Task: estimate the LDA result for a (0 1 0) slab of orthorhombic Ga3Al2P5 [Imm2] (d_slab = 9.6 Å).
Answer: E_vac − E_CBM 4.6 eV

Task: estimate the HSE12s result for a (0 1 0) slab of monoclinic Sr2ScSbO6 [P21/c] (d_slab = 11.4 Å).
Answer: E_vac − E_CBM 3.0 eV

Q: What does rVV10 give for a (010) film of KCNS (thickness ≈ 13 Å)?
A: The E_vac − E_CBM is 2.0 eV.

Task: estimate the N12-SX result for a (11-20) slab of hexagonal YAlCO [P63mc] (d_slab = 3.4 Å).
Answer: E_vac − E_CBM 1.5 eV

Q: What does HSE06 give for a (110) film of BaPdS2 (~11 Å thick, outermost Ba replaced by Pb)?
A: The E_vac − E_CBM is 3.9 eV.

Task: estimate the HSE06 result for neutral Ge on the S site (Ge_S) (site 3 of 3) in a sheet of InGeS3 (30-site supercell) (remark: doubtful).
Answer: E_vac − E_CBM 4.5 eV

Q: What does HSE06 give for a (11-20) slab of rhombohedral Ca4N2BrI [R-3m] (d_slab = 9.3 Å)?
A: The E_vac − E_CBM is 2.0 eV.

Task: estimate the PBEsol+D3 result for a (11-20) slab of hexagonal BaCdOS [P63mc] (d_slab = 4.2 Å).
Answer: E_vac − E_CBM 1.5 eV

Q: What does r²SCAN give for the (010) surface of Ag2Zn2TeO6 [C2/m] (13.8 Å film)?
A: The E_vac − E_CBM is 4.0 eV.

Q: What does HSE06 give for a (11-20) slab of trigonal TiSi2C3 [P3m1] (d_slab = 6.3 Å)?
A: The E_vac − E_CBM is 3.6 eV.

Q: What does r²SCAN give for a (0 1 0) slab of monoclinic Ag2Cr2SiS6 [C2/m] (d_slab = 10.2 Å) (remark: not the ground state)?
A: The E_vac − E_CBM is 4.5 eV.

Q: What does HSE06 give for a sheet of Mn2CoO6?
A: The E_vac − E_CBM is 6.6 eV.

Task: estimate the r²SCAN+D3(BJ) result for a sheet of trigonal ZrP2O6F2 [P-3m1] (2-layer stack).
Answer: E_vac − E_CBM 3.4 eV

Q: What does r²SCAN give for a (1 0 0) slab of tetragonal FrAuI2Cl [I4/mmm] (d_slab = 8.1 Å)?
A: The E_vac − E_CBM is 4.8 eV.

Q: What does SG4 give for the (11-20) surface of RaGaAs [P3m1] (10.9 Å film)?
A: The E_vac − E_CBM is 2.8 eV.

Task: estimate the HSE06 result for the (010) surface of CdZn4Se4Te [Imm2] (4.1 Å film).
Answer: E_vac − E_CBM 3.1 eV

Q: What does HSE06 give for the (10-11) surface of In2Te3 [R-3c] (12.2 Å film)?
A: The E_vac − E_CBM is 4.6 eV.

Q: What does LDA give for a (1 1 0) slab of tetragonal Pb3SnSe4 [P4/mmm] (d_slab = 9.1 Å)?
A: The E_vac − E_CBM is 4.0 eV.

Task: estimate the PBEsol result for a (11-20) slab of rhombohedral SnGeSeTe [R3m] (d_slab = 8.4 Å).
Answer: E_vac − E_CBM 4.1 eV

Q: What does HSE06 give for a (11-20) film of LiCrSe2 (≈7-Å-thick layer, film plane {110} in the underlying cubic frame, outermost Li exchanged for Cu) (remark: doubtful)?
A: The E_vac − E_CBM is 4.8 eV.

Task: estimate the r²SCAN+D3(BJ) result for a sheet of CdZn2Se3 [P21/m] (2 layers).
Answer: E_vac − E_CBM 4.0 eV

Q: What does HSE06+D3 give for a sheet of orthorhombic YTeBr [Pmmn] (1L)?
A: The E_vac − E_CBM is 3.8 eV.

Task: estimate the vdW-DF2 result for a (11-20) slab of trigonal lithium hexafluorozirconate (d_slab = 5.0 Å).
Answer: E_vac − E_CBM 3.1 eV

Task: estimate the HSE06 result for a (11-20) slab of hexagonal MgCuAs [P63mc] (d_slab = 8.2 Å).
Answer: E_vac − E_CBM 3.8 eV

Task: estimate the optB88-vdW result for a neutral Sn vacancy (next to 6 S) in a sheet of Sn2PtS5Se (27-atom cell) (remark: doubtful).
Answer: E_vac − E_CBM 4.8 eV

Task: estimate the HISS result for a (0 0 1) slab of tetragonal K2NaNbSe4 [I-42m] (d_slab = 10.9 Å).
Answer: E_vac − E_CBM 3.5 eV

Task: estimate the HSE06 result for a (1 0 0) slab of tetragonal Li2AgAsS4 [I-42m] (d_slab = 8.3 Å).
Answer: E_vac − E_CBM 4.5 eV

Q: What does r²SCAN+rVV10+SOC give for a (1 1 0) slab of orthorhombic CdZnS2 [Pmn21] (d_slab = 13.7 Å)?
A: The E_vac − E_CBM is 4.1 eV.

Task: estimate the HISS result for a (0 1 0) slab of double perovskite LiLa2NbO6 (d_slab = 11.5 Å).
Answer: E_vac − E_CBM 1.5 eV

Q: What does r²SCAN give for a sheet of rhombohedral cadmium chloride (CdCl2) [R-3m] (2-layer stack)?
A: The E_vac − E_CBM is 3.9 eV.

Q: What does HSE06 give for a (0 0 1) slab of wolframite-type gallium niobate (d_slab = 9.9 Å)?
A: The E_vac − E_CBM is 3.7 eV.

Q: What does r²SCAN+D3(BJ)-ATM give for a (1 0 1) slab of tetragonal Cs2TeI4 [I4/mmm] (d_slab = 6.4 Å)?
A: The E_vac − E_CBM is 3.2 eV.